DFT results

Crystal  Symmetry  Case  Theory  Volume [A^3/atom]
Hf₄Si₂GeZn  P-6m2  -  mBEEF  19.2
MnAuCoGe (manganese gold cobalt germanide)  F-43m  -  HSE06  15.5
PuCo₃C (plutonium cobalt carbide)  Pm-3m  -  LDA  11.3
InGaAl3P5  R3m  +2.4% biaxial strain in the (0001) plane  GFN1-xTB (tight binding)  23.3
In2Al2PAs3  Cmmm  -  r2SCAN  20.3
W-Ru compound WRu₃  Pm-3m  -  MACE-MPA-0 (machine-learned potential)  14.6
Nb-Al compound NbAl₆  C2/m  +1.6% uniaxial strain along [001]  PBEsol  16.5
Ce-Pd-In compound Ce₂PdIn₈  P4/mmm  -3% uniaxial strain along [100]  PBEsol  23.3
TaSi₄C₅  P3m1  -  PET-MAD-S 1.6 (machine-learned potential)  11.1
InGaCdO4  R3m  -  PET-OMat-S (machine-learned potential)  13.3
Au-Ga compound Au₃Ga  Immm  -  r2SCAN  17.3
InGaAl4Bi4P2  Cm  -  r2SCAN+D3(BJ)  28.2